First-principles data

According to PBEsol, Ag<sub>4</sub>Ga<sub>4</sub>Se<sub>3</sub>S<sub>5</sub> (#1) has a formation energy from the elements of -0.48 eV/atom.
According to PBEsol+D3, a 2D form of Ga<sub>8</sub>Te<sub>3</sub>Se<sub>5</sub> (#8) (1-layer) (remark: doubtful: it includes the strain energy of another functional's geometry) has a formation energy from the elements of -0.38 eV/atom.
According to HSE06, YNi<sub>4</sub>ZnSn<sub>2</sub> (#166) (remark: doubtful: it includes the strain energy of another functional's geometry) has a formation energy from the elements of -0.38 eV/atom.
According to r2SCAN+D3(BJ), Ta<sub>3</sub>NbSn<sub>2</sub>O<sub>12</sub> (#1) has a formation energy from the elements of -2.72 eV/atom.